First-principles data

AsP3Te6 (Cm, monoclinic)
functional: LDA
remark: doubtful: it includes the strain energy of another functional's geometry
energy of mixing from As2Te3 and P2Te3 in the C2/m structure: -1.721 meV/atom